Calculated properties

HISS gives Zr5TaRu8Ga2 [No. 10] ((100) plane strained biaxially by +0.8%) an electronic density of states near the Fermi level (within about 0.4 eV) of 0.235 states/eV per atom.

hybrid DFT (HSE06) gives NaAg3HfS4 [No. 111] a calculated band gap of 2.07 eV.